Computed values

When a surface Zr atom (bonded to 7 O, and to N of the adsorbate; 1.1 Å below the adsorbate-free surface's top heavy atom) beside the adsorbed product of the step O-H* + O-Hf(C5H5)(NMe2)2* → (O)2Hf(C5H5)(NMe2)* + HNMe2 (earlier: HfCp(NMe2)3 binds at O-H and loses NMe2 as HNMe2) on hydroxylated monoclinic ZrO₂ (1̄11) facet with 4.5 μ-OH groups per nm² (areal coverage of 0.75 per square nanometer) is calculated with HSE06 ΔSCF on r²SCAN+rVV10 geometries (remark: its lab check passed, but had no case like this; the product may have lower forms; less sure for a transition metal in a compound), the Zr 3d5/2 binding energy shift relative to the substrate peak is 0.26 eV.